Calculated properties

crystal	symmetry	system	theory	remark	result
gas-phase dissociation Hf(OMe)4(AsH3)⁻ (rearranged) → Hf(OMe)3(AsH3)⁻ (rearranged) + OCH3	-	-	ωB97M-V//ωB97X-D3(BJ)	not checked against measurements	E_diss at 0 K 4.51 eV
gaseous V(OH)2	-	name: dihydroxovanadium	ωB97M-V without VV10//ωB97X-D3(BJ)	not checked against measurements	mean static electronic polarizability ⟨α⟩ 6.67 Å3
surface reaction CH3CH2CH2CH_ads → CH3CH2CH2C_ads + H_ads on single-crystal Ru(0001)	-	-	rev-vdW-DF2	not checked against measurements	ΔE_r (each adsorbed species calculated separately) -0.73 eV
amorphous Ga-Zn-O with Ga:Zn = 2:1	-	O atom (neighbours Ga at 1.82 Å (which has 4 O), Ga at 1.89 Å (3 O), Zn at 1.99 Å (4 O); 2.87 Å from the defect) at an O vacancy holding one H (charge 0; as H on metal; the missing O was bonded to 2 Ga and 1 Zn; nearest metals Ga at 1.8 Å, Ga at 2.1 Å, Zn at 2.4 Å, Ga at 3.6 Å and Ga at 3.6 Å)	LAK on r2SCAN geometries	a learned potential made the glass; it may ionize in a larger cell; this form is never the stable one in HSE06	spin-up minus spin-down s-electron count in the atomic PAW sphere 0.013 electrons; spin-up minus spin-down p occupancy of the atom's PAW sphere 0.040 electrons
(101)-oriented α-cristobalite SiO2 with a single-silanol surface concentration of 4.9 × 10¹⁴ cm⁻²	-	Al atom (bonded to 2 C and Cl, and to O of the surface) of intact adsorbed AlMe2Cl, θ = 0.61 nm⁻²	r2SCAN ΔSCF on r2SCAN+rVV10 geometries	its lab check passed, but had no case like this; its calibration, in a metal, may not carry over	Al 2p3/2 core-electron binding energy (CEBE) from the adsorbate-free substrate's vacuum level on a scale anchored to one measured line 79.24 eV
a Ta vacancy in a stack of amorphous HfO2 between TaN(001) electrodes	-	in the electrode's outer plane at interface 1, at a site bonded to 5 N + 1 O, 8.0×10¹³ per cm²	r²SCAN	one site in one model	minimum N–N separation across the vacancy 3.10 Å
amorphous In-Ga-O with In:Ga = 3:1	-	O atom (bonded to 3 In and 1 Ga; 3.08 Å from the defect) at interstitial H (charge +1; as a hydroxyl; nearest metals In at 2.6 Å, In at 2.7 Å, In at 2.8 Å, In at 2.9 Å and In at 3.0 Å)	HSE06 on r2SCAN geometries	such values missed their lab check; a learned potential made the glass; includes a lasting rearrangement of the glass	NQCC C_Q for ¹⁷O -1.39 MHz
cobalt (0001) surface with adsorbed CH	-	lateral cell area: 0.85 nm²	r2SCAN+rVV10//rev-vdW-DF2	not checked against measurements; its magnetic state may differ from rev-vdW-DF2's	mean formation energy per adsorbate at 4.7 per nm², against CH4(g) and H2(g) 1.41 eV; mean formation energy per adsorbate at 7.1 per nm², against CH4(g) and H2(g) 1.41 eV; mean formation energy per adsorbate at 10.6 per nm², against CH4(g) and H2(g) 1.47 eV; mean formation energy per adsorbate at 14.1 per nm², against CH4(g) and H2(g) 1.60 eV; mean formation energy per adsorbate at 16.5 per nm², against CH4(g) and H2(g) 1.66 eV
the reaction SiI2OC(CH3)(CHC(CH3)(O))* → SiIOC(CH3)(CHC(CH3)(O))* + I* on Si-terminated MnP-type RhSi(011) (axes b < a < c)	-	-	optB88-vdW//rev-vdW-DF2	not checked against measurements	ΔE_r (each adsorbed species calculated separately) -0.52 eV
wurtzite GaN	P63mc	F on N's site next to Li on Ga's site, in its lowest form at each charge	HSE06	not checked against measurements	relaxation volume in charge state +1 with the Fermi level at the valence band maximum 6.1 Å3; relaxation volume for q = +1, E_F at the CBM 12.2 Å3; slope of defect formation energy vs. (001) biaxial tensile strain, charge state +1, Fermi level at VBM -172 meV/%; minimum ∂E_form/∂ε over orientations, uniaxial tension along [100] with lateral relaxation, charge state +1, Fermi level at E_v -66 meV/%; formation energy change per unit tensile strain under [100] uniaxial stress, highest value over orientations, q = +1, E_F at the valence band maximum -55 meV/%
bare a-InGaZnO4	-	N atom (bonded to 2 C and Zr, and to Ga of the surface) of intact adsorbed Zr(NMe2)4, θ = 0.86 nm⁻²	r2SCAN ΔSCF on r2SCAN+rVV10 geometries	its lab check passed, but had no case like this; one small patch, and a learned potential made the glass; partly dissociated, with a bond stretched by over 18%	N 1s core-electron binding energy (CEBE) from the adsorbate-free substrate's vacuum level on a scale anchored to one measured line 404.00 eV
SiF5(H2O)⁻ (aq)	-	octahedral, S = 0	ωB97M-V/SMD//B3LYP-D4 with no outer waters	-	orbital energy of the HOMO -11.867 eV; E(LUMO) (may correspond to a diffuse state) 0.848 eV; Gibbs energy of solvation in a continuum solvent -295.7 kJ/mol; dipole moment (origin at the center of mass) 7.63 D
wurtzite ZnO	P63mc	interstitial H next to interstitial H, charge 0, C3v symmetry, atom: one of the defect's two H, with 1 H as neighbours	r²SCAN	-	largest eigenvalue of the on-site force-constant matrix (all other atoms held fixed) 34.5 eV/Å²; self-force constant along the middle principal axis with the rest of the lattice frozen 2.73 eV/Å²; self-force constant along the softest principal axis with the rest of the lattice frozen 2.64 eV/Å²; E_ZP(H) − E_ZP(D) in the harmonic approximation 72 meV
gas-phase dissociation BMe(OMe)⁺ → B(OMe) + CH3⁺	-	-	ωB97M-V//ωB97X-D3(BJ)	not checked against measurements	E_diss at 0 K 6.45 eV
Hf0.75Zr0.25O2, orthorhombic Pbca, antipolar, V_O site fraction 3.12%, uncompensated	-	fully relaxed, single Hf24Zr8O62 SQS	LDA	not checked against measurements	minimum pseudocubic lattice parameter 4.959 Å; length of the middle pseudocubic axis 4.988 Å; maximum pseudocubic lattice parameter 5.185 Å
Mg5Tl2	Ibam	structure optimized with r2SCAN, axes chosen so that b > a > c	PBEsol + Boltzmann transport with a constant mean free path	not checked against measurements	orbital MR (B ⊥ I, Bλ = 100 T nm, three-axis average) 5.6 %; orbital MR (B ⊥ I, Bλ = 1000 T nm, three-axis average) 86 %; ordinary (orbital) longitudinal magnetoresistance averaged over three axes at a field–mean-free-path product of 100 T nm 3.0 %; ordinary (orbital) longitudinal magnetoresistance averaged over three axes at a field–mean-free-path product of 1000 T nm 33 %
H atom transfer from adsorbed CH2CC to the Al-terminated θ-CuAl2(001) surface, leaving CHCC*	-	-	r2SCAN+rVV10//rev-vdW-DF2	not checked against measurements; the surface itself rearranges	ΔE_r (each adsorbed species calculated separately) 0.60 eV
isolated Li⁰–As⁰ atom pair	-	lowest state found, referenced to the free atoms	scalar-relativistic MP2	not checked against measurements	interatomic potential at 1.4 Å 5.370 eV; interatomic potential at 1.5 Å 3.616 eV; interatomic potential at 1.6 Å 2.123 eV; interatomic potential at 1.8 Å 0.339 eV; interatomic potential at 2 Å -0.787 eV
Ni occupying Al sites at the coincidence-lattice interface of NiAl(110) against Si-terminated SiC(111) of the 3C polytype	-	substituting on the most compressed Al site, one antisite atom per 1.16 nm², matched at 10:14 surface cells, rotated by 10.9°, SiC strained by 1.4% and -0.6%	r²SCAN	not checked against measurements; an idealized interface, with no sites tried inside the SiC	segregation energy from substitutional solution in the NiAl bulk (negative when the solute is bound) 0.03 eV
amorphous In-Ga-Zn oxide (In:Ga:Zn = 1:1:2)	-	O vacancy (charge +1)	r²SCAN	not checked against measurements; a learned potential made the glass; such forms are almost never the stable ones; some sites may ionize in a larger cell; some sites aren't minima in HSE06	rms width of the whole ESR spectrum from In, Ga and H hyperfine splittings (mean of 36 sites) 169.6 mT; total In, Ga and H hyperfine broadening of the ESR signal (1σ), lowest of 36 sites 17.0 mT; largest overall EPR linewidth (standard deviation) from In, Ga and H hyperfine interactions across 36 sites 521.9 mT; 1σ dispersion across 36 sites of the root-mean-square width of the complete electron paramagnetic resonance spectrum from In, Ga and H hyperfine couplings 149.8 mT
an O vacancy near the interface of amorphous Al2O3 on amorphous InGa3Zn2O8	-	0.8 Å into the amorphous InGa3Zn2O8 from interface 2	HISS	one site in one model; shallow levels aren't counted; a lower structure may be missing	thermodynamically stable charge state for all Fermi levels in the gap of amorphous InGa3Zn2O8 2 e
In2O3 (amorphous)	-	In atom (bonded to 6 O at 2.14 to 2.28 Å), quenched structure 3, no defects	LAK on r2SCAN geometries	such values missed their lab check, which had only other elements; a learned potential made the glass	¹¹⁵In NMR quadrupolar coupling parameter C_Q 117 MHz
AuBe	P213	r2SCAN structure	LAK	-	product of bulk resistivity and electron mean free path, ρ₀λ, for constant mean free path 13.4 ×10⁻¹⁶ Ω m²
SiFI* → SiI* + F* on Ru/Si-terminated RuSi(110) with the CsCl structure	-	-	harmonic transition-state theory on rev-vdW-DF2	this method missed its lab check on barriers	log10(k_1/s⁻¹), forward step, T = 200 °C 4.9; log10(k_1/s⁻¹), forward step, T = 300 °C 6.2; log10(k_1/s⁻¹), forward step, T = 400 °C 7.1; log10 of the backward rate constant in site⁻¹ s⁻¹ at 300 °C and unit coverages 11.8